Computed values

PBE0 gives LaYO$_{3}$ [R3c, rhombohedral] an electronic band gap at the PBE0 level of 6.46 eV.

PBE0 gives MnSiF$_{6}$ [P312, trigonal] an electronic band gap at the PBE0 level of 7.81 eV.

PBE0 gives alpha-NaFeO2 [R-3m] an electronic band gap at the PBE0 level of 3.66 eV.

PBE0 predicts that RbF$_{3}$ [R$\bar{3}$m, rhombohedral] has an electronic band gap at the PBE0 level of 5.19 eV.

PBE0 gives perovskite CsCaH$_{3}$ [Pm$\bar{3}$m, cubic] an electronic band gap at the PBE0 level of 5.02 eV.

PBE0 predicts that needle-like SrHfSe$_{3}$ has an electronic band gap at the PBE0 level of 1.54 eV.

PBE0 gives LiEuCl$_{3}$ [R3c, rhombohedral] an electronic band gap at the PBE0 level of 4.56 eV.

PBE0 predicts that CoS$_{2}$O$_{7}$ [C2, monoclinic] has an electronic band gap at the PBE0 level of 5.70 eV.

PBE0 gives LiSr4B3N6 [Im-3m] an electronic band gap at the PBE0 level of 3.91 eV.

PBE0 predicts that SrCoF4 [I41/a] has an electronic band gap at the PBE0 level of 6.44 eV.

PBE0 gives CoSiF6 [C2/m] an electronic band gap at the PBE0 level of 6.06 eV.

PBE0 gives Rb$_{3}$AcF$_{6}$ [P2$_{1}$/c, monoclinic] an electronic band gap at the PBE0 level of 8.41 eV.

PBE0 gives FeB2O4 [P-1] an electronic band gap at the PBE0 level of 4.79 eV.

PBE0 predicts that CoRuF$_{8}$ [P$\bar{1}$, triclinic] has an electronic band gap at the PBE0 level of 3.72 eV.

PBE0 predicts that AcHCl$_{2}$ [P6$_{3}$/mmc, hexagonal] has an electronic band gap at the PBE0 level of 6.57 eV.

PBE0 predicts that WAgF8 [P4/nmm, no. 129] has an electronic band gap at the PBE0 level of 2.92 eV.

PBE0 gives LiGa2BrCl6 [Cc] an electronic band gap at the PBE0 level of 6.31 eV.

PBE0 gives Rb$_{3}$FeO$_{5}$ [I4/mcm, tetragonal] an electronic band gap at the PBE0 level of 3.55 eV.

PBE0 predicts that SrLu2O4 [Cmcm] has an electronic band gap at the PBE0 level of 5.44 eV.

PBE0 gives RbSnF$_{3}$ [R3m, rhombohedral] an electronic band gap at the PBE0 level of 5.26 eV.

PBE0 gives Ac2MgSiO6 [Fm-3m] an electronic band gap at the PBE0 level of 6.31 eV.

PBE0 gives EuClF [P4/nmm, tetragonal] an electronic band gap at the PBE0 level of 3.87 eV.

PBE0 gives cubic perovskite RbCaH$_{3}$ an electronic band gap at the PBE0 level of 5.19 eV.

PBE0 gives Rb$_{2}$AlCrF$_{6}$ [Fm$\bar{3}$m, cubic] an electronic band gap at the PBE0 level of 2.28 eV.